First-principles data

compound & space group & theory & electron DOS effective mass [m0] & effective density of states in the conduction band at 300 K [cm^-3] & energy difference between the first and second conduction bands [eV] & valence-band hole effective mass [m0] & hole density-of-states effective mass [m0] & effective DOS N$_v$ (T = 300 K) [cm^-3] \\
\hline
Tl$_6$SCl$_4$ & P4/mnc, #128 & r2SCAN+rVV10 & 0.35 & 5.2e+18 & 0.16 & 0.31 & 0.53 & 9.6e+18 \\
C$_{10}$H$_8$N$_4$O$_3$S & P2$_1$, #4 & r2SCAN+rVV10 & 5.5 & 3.2e+20 & 0.04 & 10 & 14 & 1.3e+21 \\